{"formula": "Ba2LaFeO6", "sg": "Fm-3m", "xc": "PBEsol+DMFT", "remark": "not the ground state", "calculated band gap [eV]": 1.86}
{"formula": "RhBr3", "sg": "C2/m", "xc": "DFT (r2SCAN)", "calculated band gap [eV]": 1.50}
{"formula": "CdS", "sg": "Cm", "case": "In substituting for Cd (site 6 of 6), 1 in 18", "xc": "DFT-PBEsol", "remark": "doubtful", "substitution energy [eV]": 0.77}
{"formula": "Ga3TeSeS", "case": "aluminum-on-gallium substitution (next to 1 Ga, 1 S and 2 Te) in a sheet, 5.56% Al doping", "xc": "HISS", "remark": "doubtful: the k-mesh, or the interpolation on it, may be too coarse", "ionization energy [eV]": 6.02}
{"formula": "Pb3Sn2SeTe4 (100)", "sg": "Imm2", "case": "6.7-Å-thick slab", "xc": "DFT-PBEsol", "surface energy [J/m²]": 0.50}
{"formula": "TiTa2Si4Ge2", "sg": "P1", "xc": "r²SCAN+rVV10", "density of states within about 0.4 eV of the Fermi level [states/eV per atom]": 0.261}
{"formula": "MoOBr4", "sg": "P1", "xc": "r²SCAN+rVV10", "electron effective mass [electron masses]": 0.81}
{"formula": "Ga4Al4N7As", "sg": "Cm", "case": "neutral oxygen interstitial, cell size N_atoms = 32", "xc": "DFT (r2SCAN)", "density of states within about 0.4 eV of the Fermi level [states/eV per atom]": 0.001}
{"formula": "BaSr2Te2S", "sg": "C2/c", "xc": "DFT-PBEsol", "hole mass (harmonic mean over directions) [m_e]": 0.390, "shear modulus (Hill average) [GPa]": 22.66, "Young's modulus (Hill average) [GPa]": 56.71, "highest zone-centre vibration of the computed cell [cm⁻¹]": 209.4, "energy of mixing from BaSr2S3 and BaSr2Te3 in the C2/c structure [meV/atom]": 41.31, "Poisson's ratio (Hill average)": 0.251}
{"formula": "Rh3Sn4 (10-11)", "sg": "R-3m", "case": "10.5-Å-thick slab", "xc": "r²SCAN+rVV10", "density of states within about 0.2 eV of the Fermi level [states/eV per atom]": 0.525}
{"formula": "Sc2NiAs", "case": "(010) film, film thickness ~9 Å, plane indexed on the ordered lattice", "xc": "DFT-PBEsol", "calculated band gap [eV]": 0.00}
{"formula": "RbAu2AsS4", "sg": "I222", "xc": "TPSS", "remark": "doubtful: it includes the strain energy of another functional's geometry", "formation energy [eV per atom]": -0.30}
{"formula": "Mg6RhAg (100)", "sg": "I4/mmm", "case": "9.1-Å-thick slab", "xc": "hybrid DFT (HSE06)", "calculated band gap [eV]": 0.00}
{"formula": "Mn6Fe5Ge", "sg": "Cmmm", "xc": "DFT (r2SCAN)", "remark": "doubtful: it includes the strain energy of another functional's geometry", "formation energy [eV per atom]": 0.19}
{"formula": "LiScSi2O6 clinopyroxene (001)", "sg": "C2/c", "case": "5.0-Å-thick slab", "xc": "MS-PBEl", "electron affinity [eV]": 2.55}
{"formula": "Cs2HgBr (001)", "sg": "Cmcm", "case": "7.7-Å-thick slab", "xc": "r²SCAN+SOC", "remark": "doubtful", "density of states within about 0.2 eV of the Fermi level [states/eV per atom]": 0.408}
{"formula": "double perovskite Sr2AlNbO6", "case": "cadmium-on-niobium substitution, 1 out of 4", "xc": "r²SCAN+D3(BJ)", "net spin moment of the cell [μB]": 3, "largest spin moment on one atom [μB]": 0.289}
{"formula": "TaW3Se8", "sg": "Pmm2", "xc": "DFT (LDA)", "remark": "doubtful: it includes the strain energy of another functional's geometry", "formation energy [eV per atom]": -0.65}
{"formula": "HfSn3S4Se4", "sg": "Cm", "case": "sheet, layer count 2", "xc": "DFT (LDA)", "remark": "doubtful", "electron affinity [eV]": 6.06}
{"formula": "Cs4AsP5", "sg": "Cm", "xc": "hybrid DFT (HSE06)", "mean distance from As to its 2 nearest neighbours [Å]": 2.273, "mean distance from P to its 2 nearest neighbours [Å]": 2.166}
{"formula": "Ba3Ag2", "sg": "R-3", "xc": "HISS", "density of states within about 0.4 eV of the Fermi level [states/eV per atom]": 0.849}
{"formula": "BaAg2Sb2 (110)", "sg": "P4/nmm", "case": "7.2-Å-thick slab", "xc": "MS0", "work function [eV]": 4.02}
{"formula": "Sn4ZrGeS12", "sg": "C2/m", "xc": "rev-vdW-DF2", "formation energy [eV per atom]": -0.65}
{"formula": "LaYRuCu (110)", "sg": "F-43m", "case": "9.8-Å-thick slab", "xc": "r²SCAN+SOC", "remark": "doubtful", "density of states within about 0.2 eV of the Fermi level [states/eV per atom]": 0.661}
{"formula": "HfPtSi", "sg": "Pnma", "xc": "PET-OMAD-S (machine-learned potential)", "formation energy [eV per atom]": -1.17}
{"formula": "johachidolite CaAlB3O7", "xc": "hybrid DFT (HSE06)", "calculated widest gap near the Fermi level [eV]": 7.257, "calculated gap between filled and empty levels [eV]": 7.257}
{"formula": "InGa2AlO6 (110)", "sg": "C2/c", "case": "13.0-Å-thick slab", "xc": "hybrid DFT (HSE06)", "ionization energy [eV]": 7.75}
{"formula": "Ir2CoZn", "case": "(110) film, thickness ~8 Å, Ru replacing the outermost Co atoms", "xc": "DFT-PBEsol", "work function [eV]": 5.20}
{"formula": "SrCaMgAsSb (100)", "sg": "Cmc2_1", "case": "4.5-Å-thick slab", "xc": "BLYP", "remark": "doubtful: it includes the strain energy of another functional's geometry", "surface energy [J/m²]": 0.62}
{"formula": "Sc4SiTe3", "sg": "P2/c", "case": "selenium-on-tellurium substitution (site 1 of 3), 1 out of 12", "xc": "DFT-PBEsol", "density of states within about 0.4 eV of the Fermi level [states/eV per atom]": 0.441}
{"formula": "NdCuSi (11-20)", "sg": "P6_3/mmc", "case": "4.1-Å-thick slab", "xc": "MACE-MPA-0 (machine-learned potential)", "surface energy [J/m²]": 1.28}
{"formula": "V8Mo4Cr", "sg": "C2/m", "xc": "DFT (r2SCAN)", "density of states within about 0.4 eV of the Fermi level [states/eV per atom]": 1.032}